Calculated properties

FrPtCl5F (#8) / optB88-vdW (remark: doubtful: it includes the strain energy of another functional's geometry) / mixing energy relative to FrPtF6 and FrPtCl6 in the R-3m structure: -9.832 meV per atom